* ZrTeS4 in #12, isolated sheet, N = 3 layers: MS-B86bl electron affinity 4.55 eV
* BaSrSbI in R3m, (11-20) surface, 7.3 Å film: LDA electron affinity 2.35 eV
* TlI-type TlBr, isolated sheet, N = 2 layers: LDA electron affinity 3.14 eV
* HfTeHI in #160, isolated sheet, N = 3 layers: r2SCAN+D3(BJ) (remark: doubtful) electron affinity 2.40 eV
* delafossite CuAlO2 in R-3m, (11-20) surface, 8.5 Å film: r2SCAN-L electron affinity 2.85 eV
* Rb2MgClBr3(100) in #71, film 10.0 angstroms in thickness: HSE06 electron affinity 1.72 eV
* LiOsF6 in R-3, (10-10) surface, 4.6 Å film: r2SCAN electron affinity 6.76 eV
* ordered Hg0.4Zn0.6Te(100) in #119, film 4.4 angstroms in thickness: r2SCAN electron affinity 3.36 eV